formula	symmetry	case	functional	result
Th5In3	I4/mcm, #140	-	r²SCAN	density 10.08 g/cc; E_coh 4.88 eV atom⁻¹; density of states at the Fermi level 0.97 per eV per atom
BaPbLaF7	Imm2	-	r²SCAN	heat of formation -3.77 eV atom⁻¹
Pd2InSb	P-6m2, #187	-	r²SCAN	density 9.23 g/cc; energy above the convex hull of competing phases 32 meV atom⁻¹; E_coh 3.77 eV atom⁻¹; density of states at the Fermi level 0.47 per eV per atom
Dy2HgSn	Fm-3m	-	a learned potential, at 300 K with vibrations, on a structure that the potential relaxed and DFT didn't	volume at 300 K from a machine-learned potential including vibrational effects 25.46 Å^3/atom
FeCuAl3	P3m1, #156	-	r²SCAN	maximum on-site magnetic moment 1.63 μB; saturation magnetisation μ_0M_s 0.23 T; spin polarization ratio at the Fermi energy (absolute value) 32 %; energy advantage of parallel spin alignment over the best alternative arrangement 7 meV per magnetic atom
ZrNiAl	P-62m, #189	-	GGA-PBEsol	cell volume per atom 15.6 Å^3/atom
calcite-type ScBO3	R-3c	-	GW (G0W0 from r2SCAN)	computed band gap 7.61 eV
Rb2Ti3O7	C2/m, #12	-	r²SCAN	cell volume per atom 15.8 Å^3/atom
Sc2Zr3Bi3	P63/mcm, #193	-	GGA-PBE	magnetization M 0.00 μ_B/atom
LiGe	P4/mmm	compare: structure	PBEsol against the same structure	ΔE (PBEsol) with respect to the trial's reported lower-lying structure -1 meV atom⁻¹
Cs2LiPS4	C2/c, #15	temperature: 300	GGA-PBEsol	phonon thermal conductivity κph in the best heat-conducting direction at 300 K (Boltzmann transport, PBEsol functional) 0.66 W/m·K; average κL at 300 K without isotope scattering (PBEsol, phonon BTE) 0.52 W/m·K; four-phonon scattering fraction for heat-carrying phonons at 300 K (BTE, PBEsol) 18 %; MFP above which phonons contribute half of κL at 300 K from the Boltzmann transport equation with PBEsol 5.6 nm
CaZrGeO5	P-1, #2	-	r²SCAN	CBM effective mass 0.58 mₑ
Na2PtBi	F-43m	-	a learned potential, on a structure that the potential relaxed and DFT didn't	V_MLIP (MLIP-relaxed geometry, not DFT-relaxed) 20.27 Å^3/atom; ΔEf with both energy and relaxation from an ML potential instead of DFT -0.213 eV atom⁻¹; ΔE_MLIP vs. competing phases (MLIP-relaxed, not DFT-relaxed) 145 meV atom⁻¹
Cs2NaBiCl6	P-3m1, #164	-	r2SCAN+rVV10	heat of formation -1.91 eV atom⁻¹
Pb2Os(CN)6	P-3, #147	-	r2SCAN+rVV10	total (electronic + ionic) dielectric constant 11.8
RbPdTlP2	Cmcm	-	r²SCAN	magnetization M 0.00 μ_B/atom
BaLaBiSeS3	Pnma, #62	-	r²SCAN	total (electronic + ionic) dielectric constant 29.6
quartz-type AlAsO4	-	-	Boltzmann equation in r2SCAN	ratio of coherence conductivity κc to total lattice thermal conductivity κL at 300 K (BTE with the r2SCAN functional) 9 %; average κL (r2SCAN, 300 K) 4.65 W/m·K; lattice thermal conductivity anisotropy ratio κ_max/κ_min at 300 K (BTE, r2SCAN) 2.02; lattice thermal conductivity along the least conductive direction at 300 K (BTE, r2SCAN) 3.47 W/m·K; mean relative phonon linewidth at 300 K (BTE, r2SCAN) 1.9 %
ScMoC2	Cmcm, #63	-	r2SCAN, from the Fermi surface	⟨ħω_p⟩ 2.25 eV
SrNiSb	P-6m2, #187	wavelength: 633, thickness: 10	r2SCAN, for the best-conducting or the mean polarisation	lowest plasmon energy for the electric field along the most conductive direction or averaged over directions 12.38 eV; photon energy for an interband contribution of 1 to the imaginary permittivity (light polarized along the best-conducting direction or polarization-averaged) 0.46 eV
Ru3SnC	Pm-3m, #221	-	r²SCAN	density 10.69 g/cc; density of states at the Fermi level 0.265 per eV per atom
Sr2BiInO6	R-3, #148	-	the Wannier-Mott model (on r2SCAN's masses and permittivity)	a_exc (Wannier-Mott) 7.1 Å; Eb (Wannier-Mott) 0.204 eV
AgTaSiO5	Cc, #9	-	r²SCAN	heat of formation -2.52 eV atom⁻¹
Na5As2H	I41md, #109	-	r²SCAN	computed Kane energy parameter of the lowest vertical band-to-band transition 5.10 eV; computed absorption onset relative to the band gap 0.05 eV
KSn2Br5	I4/mcm	-	r²SCAN	hole density-of-states effective mass 4.50 mₑ; energy separation between the highest and second-highest valence bands at the VBM k-point 0.26 eV; smallest separation ΔE_min to the next band for near-edge hole states 0.01 eV; average effective mass m* of the heavier charge carrier relative to that of the lighter one 4.59; averaged effective mass of the heavier carrier type (electron or hole) 2.07 mₑ
Na2IrO3	C2/m, #12	-	r²SCAN	spectrally averaged (400–700 nm) volume-normalised absorption of a small nanosphere in water 1.7 μm² per μm³
Cs2MgSiCl6	Fm-3m, #225	-	r2SCAN+rVV10	cell volume per atom 26.8 Å^3/atom
Ge2ON2	Cmc21, #36	-	HSE	computed band gap 4.43 eV
Pt3In7	Im-3m	-	r²SCAN	density 10.74 g/cc; energy above the convex hull of competing phases 11 meV atom⁻¹; E_coh 3.92 eV atom⁻¹; density of states at the Fermi level 0.19 per eV per atom
Sr6Si2NH	I4/m, #87	-	r²SCAN	CBM effective mass 0.31 mₑ
LuAgS2	I41/amd, #141	-	HSE	magnetization M 0.00 μ_B/atom
RbCoP	P4/nmm	-	r2SCAN+rVV10	cell volume per atom 26.3 Å^3/atom